We ran DD-PBE0 on HSE06 geometries on a substitutional Pd impurity at the Sn site (Pd_Sn) in rutile tin dioxide (charge +1, spin 1/2, about C2v symmetry, nucleus: Sn with 6 O at 2.06 to 2.09 Å, 4.87 Å from the atom with the most spin, mean of 4 alike) (remark: the isotropic part lacks core polarization) and found that its a_iso(¹¹⁹Sn) is 11.5 MHz and its A_dip(¹¹⁹Sn) (A∥ = A_iso + 2A_dip) is -0.45 MHz.
When chromium disilicide (space group P6222, #180) (C40-type structure, tensile axis [2-1-10], uniaxial stress state) is calculated with DFT (r2SCAN) (remark: on a k-mesh that may miss the band edges), the calculated bandgap under a tensile strain of 12.5% is 0.25 eV, the calculated bandgap under a tensile strain of 15% is 0.09 eV, the calculated bandgap under a tensile strain of 17.5% is 0.00 eV, the calculated bandgap under a tensile strain of 20% is 0.00 eV and the calculated bandgap under a tensile strain of 22.5% is 0.00 eV.
We ran RPBE on a Si dangling bond (backed by two Si and one Ge, a centre of the Pb family) near the interface of SiO2 on Si0.5Ge0.5(001) strained to Si (0.9 Å into the Si0.5Ge0.5 from interface 1, total charge 0, reaction: Si• + HCl → Si-Cl + H) (remark: one path at one site in one model; not checked against measurements) and found that its ΔE_rxn (separated reactants → separated products) is 1.19 eV.
When an unsupported 8-cation-layer Hf0.5Zr0.5O2 (101) slab cleaved from the centrosymmetric orthorhombic Pbcn phase (indexing cell: 4.9 × 5.7 × 5.2 Å, cation order: alternating Hf/Zr planes, H2O coverage: 3 per 41 Å² cell on each face) is calculated with r2SCAN+rVV10 (remark: not checked against measurements; the bare film is only metastable; sensitive to the arrangement of H), the ionisation energy minus that of the adsorbate-free film (taken from the bulk valence band edge, mean of both sides) is -0.90 eV.
When an In vacancy in the interface region of Al2O3 on In-terminated InP(001) (depth 1.2 Å into InP from interface 1 (top cation-terminated InP(001)/Al2O3 interface), bonded to 2 O and 2 P) is calculated with hybrid DFT (HSE06) (remark: one site in one model; the defect moves or rebonds away from this site; this method missed its lab check), the Fermi contact coupling of 115In at the atom carrying the most spin, charge state 0 is 4760.0 MHz.
When gaseous Hf(MeCp)2(OMe) (name: methoxobis(methylcyclopentadienyl)hafnium) is calculated with G0W0@ωB97X-D3(BJ)//ωB97X-D3(BJ) (remark: not checked against measurements), the ionisation energy of occupied level 1, counted from the highest, degenerate levels grouped is 5.2 eV, the ionisation energy of occupied level 2, counted from the highest, degenerate levels grouped is 8.0 eV, the ionisation energy of occupied level 3, counted from the highest, degenerate levels grouped is 8.6 eV, the ionisation energy of occupied level 4, counted from the highest, degenerate levels grouped is 8.9 eV, the ionisation energy of occupied level 5, counted from the highest, degenerate levels grouped is 9.0 eV and the ionisation energy of occupied level 6, counted from the highest, degenerate levels grouped is 9.9 eV.
When substitutional Si on the Se site in a freestanding pentagonal PdSe2 monolayer is calculated with hybrid DFT (HSE06) (remark: such sites, shapes and spins missed their lab check), the total magnetic moment (spin only) in charge state 0 is 0.0 μB, the dNN(Si–Se), q = 0 is 2.26 Å, the q_Bader(Si), charge state 0 is 1.41 e, the total magnetic moment (spin only) in charge state -1 is 1 μB, the dNN(Si–Pd), q = -1 is 2.31 Å and the q_Bader(Si), charge state -1 is 1.10 e.
When a substitutional Re impurity at the Al site (Re_Al) in luzonite-type Ga0.75Al0.25As (atomically ordered alloy, growth limit most favourable to defect formation, rhenium and aluminum chemical potentials of 0 and -1.09 eV, respectively, measured from the elements) is calculated with r2SCAN with HSE06 band edges (remark: not checked against measurements), the defect formation energy at the valence band maximum (q = +2) is 1.88 eV, the defect formation energy at the valence band maximum (q = +1) is 1.95 eV, the defect formation energy at the valence band maximum (q = 0) is 2.34 eV, the defect formation energy at the valence band maximum (q = -1) is 3.97 eV and the formation energy with the Fermi level at midgap is 2.34 eV.
When interstitial hydrogen in amorphous tin zinc oxide (Sn:Zn = 1:2) (mean of the values at the individual sites) is calculated with hybrid DFT (HSE06) (remark: a learned potential made the glass; not checked against measurements), the lowest single-hop barrier for proton transfer to another O, charge +1 is 0.63 eV.
We ran DFT (r2SCAN) on Al replacing Hf near the interface of an amorphous HfO2 layer on amorphous Al2O3 (distance to interface 2 = 2.2 Å, in a-HfO2, O coordination number 6) (remark: one site in one model; involves a charge at which the stack's own anions bond to each other; not converged with the cell's size; the same calculation in HSE06 missed its lab check) and found that its effective correlation energy U_eff at charge state 0 is -0.07 eV.
When the band of the bend of GeH bonded to Ge and two Si (2 modes per cell) at the reacting site after the step SiHCl3(g) → SiCl3* + H* (at the two atoms of one dimer (bare Ge and bare Ge)) on clean Si(001)-2×1 (2.4 nm² cell) is calculated with r2SCAN+rVV10 (remark: not checked against measurements; the product may have lower forms), the IR intensity per cell with the field normal to the surface is 0.3 km/mol.
When the reaction CoCp2* → Co(Cp)* + (Cp)* on Co/Si-terminated CoSi(100) precovered with 5.1 CH3 per nm² (1.56 nm² cell) is calculated with harmonic transition-state theory on rev-vdW-DF2 (remark: this method missed its lab check on clean surfaces' barriers; a lower path may have been missed; DFT didn't follow the whole path; may be too fast, as any rise to the separated fragments isn't counted), the decadic logarithm of the forward rate coefficient in s⁻¹ at 200 °C is -7.3, the decadic logarithm of the forward rate coefficient in s⁻¹ at 300 °C is -3.7, the decadic logarithm of the forward rate coefficient in s⁻¹ at 400 °C is -1.1 and the log10 γ (reaction probability per gas-phase collision with the surface, no blocking by the layer, 300 °C) is -15.6.
When the reaction SiCl3F* → SiCl3* + F* on Si-terminated HfSi(210) (axes b < c < a) is calculated with harmonic transition-state theory on optB88-vdW//rev-vdW-DF2 (remark: the same calculation in rev-vdW-DF2 missed its lab check on barriers; the path may rise further; only an estimate, as no saddle converged; further bonds break past the saddle), the decadic logarithm of the forward rate coefficient in s⁻¹ at 200 °C is 11.0, the decadic logarithm of the forward rate coefficient in s⁻¹ at 300 °C is 11.2, the decadic logarithm of the forward rate coefficient in s⁻¹ at 400 °C is 11.3, the 300 °C reverse rate constant per site at unit coverages, log10(k/s⁻¹) is -5.0 and the base-10 logarithm of the reactive sticking coefficient at 300 °C is -0.1.
We ran HSE06 ΔSCF on r2SCAN+rVV10 geometries on a C atom (bonded to 2 H, C and Al; one of 3 alike) of intact adsorbed AlEt3 on bare MgO(100) (coverage 0.71 per nm²) (remark: its lab check passed, but had no case like this) and found that its BE(C 1s) relative to E_vac of the surface prior to adsorption (single-line experimental calibration) is 287.69 eV.
When an In atom (bonded to 5 O; 3.04 Å from the defect) at interstitial H (charge +1; as a hydroxyl; nearest metals In at 2.6 Å, In at 2.7 Å, In at 3.0 Å, In at 3.1 Å and In at 3.1 Å) in amorphous indium-zinc oxide (2:1 In:Zn) is calculated with LAK on r2SCAN geometries (remark: such values missed their lab check, which had only other elements; a learned potential made the glass; includes a lasting rearrangement of the glass), the ¹¹⁵In quadrupole coupling C_Q (eQV_zz/h) is 172 MHz.
We ran PBEsol ΔSCF on r2SCAN+rVV10 geometries on an O atom (in C4H13N2OSn; bonded to H and Sn) of the adsorbed product of the step O-Sn(NMe2)3* + H2O → O-Sn(NMe2)2(OH)* + HNMe2 (earlier: Sn(NMe2)4 binds at O-H and loses NMe2 as HNMe2) on hydroxyl-terminated bixbyite In2O3(111) with 3.4 bridging OH groups per square nanometer (adsorbed at a surface density of 0.56 × 10¹⁴ per cm²) (remark: its lab check passed, but had no case like this; the product may have lower forms) and found that its BE(O 1s) relative to E_vac of the surface prior to adsorption (single-line experimental calibration) is 535.20 eV and its O 1s chemical shift referenced to the substrate's own O 1s line is 1.15 eV.